Simulation summary

ScNbSe4 (P-6m2) by vdW-DF -> volume 26.2 Å³/atom
TaZr3C2Ge2 (Cmm2, no. 35) by SevenNet-0 (machine-learned potential) -> lowest optical phonon at the zone centre (negative if imaginary) -45.07 cm⁻¹